Computed values

## ZnGaInO4 [P2/m], Si–N complex (SiGa–NO), Ga and Zn ordered in rows, charge 0, on the O site with 2 Ga at 1.90 Å and 2 Zn at 1.99 to 2.34 Å, atom: O with 1 Si at 1.66 Å and 2 Zn at 2.03 to 2.05 Å, 1.7 Å from the defect
PBEsol ΔSCF on r²SCAN geometries results
remark: such values missed their lab check
ΔEB(O 1s) relative to the same site in the perfect lattice: 0.40 eV
O 1s binding energy minus its site-averaged value in the defect-free lattice: 0.49 eV

## the Σ11 (110) twist grain boundary in bcc W
r2SCAN results
d_min(W-W): 2.61 Å

## gas-phase reaction Co(nacnac)3 → Co(nacnac)2 + nacnac, nacnac: N,N'-dimethyl-2,4-pentanediiminato
PBE0-D3(BJ) results
d(Co-N) to the leaving ligand in the reactant: 1.998 Å
sum of Wiberg-Mayer bond orders to the leaving ligand: 0.81
sum of Bader atomic charges over the leaving ligand in the reactant: -0.47 e
vertical electronic dissociation energy (unrelaxed fragments): 316 kJ/mol

## (0001) surface of β-Si3N4 bearing 6.0 NH2 and 6.0 NH per square nanometer, band of the N-H stretch of hydrogen-bonded NH bonded to two Si (the lower in wavenumber of 2 such; one mode per cell) at the reacting site after the step N-H* + SiMe3Cl → N-SiMe2Cl* + CH4, cell area 1.5 nm²
rev-vdW-DF2 results
remark: the product may have lower forms
average length of the stretching bonds: 1.043 Å

## reaction RhH(PF3)4(g) + 4 O3(g) → Rh(s) + 4 POF3(g) + 1/2 H2(g) + 4 O2(g)
rev-vdW-DF2 results
remark: this method missed its lab check, putting depositions too far uphill
reaction energy from total electronic energies: -14.44 eV
free energy change of the reaction at 200 °C, 1 bar of each gas: -16.60 eV
free energy change of the reaction at 300 °C, 1 bar of each gas: -17.05 eV
free energy change of the reaction at 400 °C, 1 bar of each gas: -17.48 eV

## α-cristobalite SiO2(101) with 4.9 single silanols per nm², band of the rock of CH3 bonded to C (mixed with the wag of CH2 bonded to C and Si; one mode per cell) at the reacting site after the step O-H* + Si(nPr)(OMe)3 → O-Si(nPr)(OMe)2* + MeOH, 1.6 nm² cell
r²SCAN+rVV10 results
remark: the product may have lower forms
share of the assigned vibration in the band: 45 %

## fluorinated monoclinic ZrO2(-111), with 18.0 F per nm², etch step *ZrF4 + HCl(g) → *ZrF4-Cl + H (on 1 O) (HCl splitting its H-Cl bond), at a site with one Zr that starts bonded to O at 1.97, O at 1.99, O at 2.24, F at 2.02, F at 2.07, F at 2.16 and F at 2.36 Å, 1.33 nm² cell
HSE06-D3(BJ)//r²SCAN+rVV10 results
remark: not checked against measurements; a lower path may exist; the product is barely a minimum; the saddle may be that of another motion; the surface is metastable, as it has a lower form
energy barrier for the reverse reaction: 0.00 eV

## SnAgLi2 [Fm-3m], at the r2SCAN equilibrium geometry
LAK results
remark: the lattice has imaginary phonons at 295 K in one or more functionals
average Fermi velocity: 10.9 ×10⁵ m/s

## H-transfer step from adsorbed BHF2 to the Mo(321) surface, BHF2* → BF2* + H*
harmonic transition-state theory on RPBE//rev-vdW-DF2 results
log10 of the forward rate coefficient in s⁻¹ at 200 °C: 13.0
log10 of the forward rate coefficient in s⁻¹ at 300 °C: 13.1
log10 of the forward rate coefficient in s⁻¹ at 400 °C: 13.1
log10(k_rev/s⁻¹) at 300 °C, per site at unit coverages: 10.1
base-10 logarithm of the reactive sticking coefficient at 300 °C: 0.0

## gaseous RuF3(NH2)⁻, quartet, anion of: amidotrifluororuthenium
ωB97X-D3(BJ) results
maximum F–Ru–N valence angle: 179 °

## clean (-111) surface of monoclinic HfO2, ordered monolayer of the carboxylic acid C12H22O2 (R-COOH → RCOO* + H*, R = undec-10-enyl, H* on a surface anion)
BEEF-vdW on rev-vdW-DF2 geometries results
remark: not checked against measurements; a small difference, which magnifies errors
incremental reaction energy per added molecule (2.29 → 4.58 nm⁻², negative if exothermic): -1.5 eV

## F(ads) as an atomic adsorbate on Si-terminated NiSi2(111)
RPBE//rev-vdW-DF2 results
remark: the same calculation in rev-vdW-DF2 missed its lab check on binding energies
harmonic free energy of adsorption at 10 Pa and 200 °C: -4.00 eV
harmonic free energy of adsorption at 10 Pa and 300 °C: -3.79 eV
harmonic free energy of adsorption at 10 Pa and 400 °C: -3.58 eV

## the gas-phase ion-pair formation e⁻ + SiMeBr2 → SiBr2⁻ + CH3⁺ + e⁻
PBE0-D3(BJ)//ωB97X-D3(BJ) results
remark: not checked against measurements
minimum energy thermochemically required for the reaction at 0 K: 10.62 eV

## HfSb [Cmcm], r2SCAN-optimized geometry with lattice parameters a < b < c
r2SCAN results
product of bulk resistivity and electron mean free path for current along a, with constant mean free path: 26.9 ×10⁻¹⁶ Ω m²
(ρ₀λ)_b, constant mean free path: 30.8 ×10⁻¹⁶ Ω m²
ρ₀λ product along c (constant mean free path approximation): 26.8 ×10⁻¹⁶ Ω m²
ρ0λ from the directionally averaged conductivity in the constant-mean-free-path approximation: 28.1 ×10⁻¹⁶ Ω m²

## Si [Fd-3m], interstitial S at the Lomer edge dislocation, Burgers vector 1/2⟨110⟩, line along ⟨110⟩, glide plane (001), core structure: 5/7 ring, one defect per 15.4 Å of line
r2SCAN results
remark: this method missed its lab check; the crystal between the cell's cores is strongly sheared
defect–dislocation binding energy at EF = EV + 0.21 eV, positive for attraction: 2.86 eV
defect–dislocation binding energy at EF = EV + 0.54 eV, positive for attraction: 2.86 eV

## N(CH3)2 adlayer on the Si-terminated C49-TiSi2(021) surface (a < c < b), surface cell area 1.36 nm²
r²SCAN+rVV10//rev-vdW-DF2 results
remark: not checked against measurements
mean formation energy per adsorbate at 5.2 per nm², referenced to CH4(g), NH3(g) and H2(g): 1.49 eV
mean formation energy per adsorbate at 5.9 per nm², referenced to CH4(g), NH3(g) and H2(g): 1.72 eV